Computed values

We ran DFT (r2SCAN) on monoclinic CuLa<sub>3</sub>O<sub>6</sub> (space group P2/m) and found that its gap slope with pressure is 13.0 meV/GPa, its theoretical gap slope with log volume is -1.64 eV, its theoretical least direct gap slope with log volume is -1.75 eV and its hydrostatic bulk modulus is 126 GPa.
We ran r²SCAN+U shifted to the HSE06 gap on monoclinic MnP<sub>4</sub>O<sub>12</sub> (space group P2<sub>1</sub>) and found that its refractive index at 589 nm (along b) is 1.71, its refractive index at 589 nm (at 26° from a) is 1.73 and its refractive index at 589 nm (at 38° from c) is 1.87.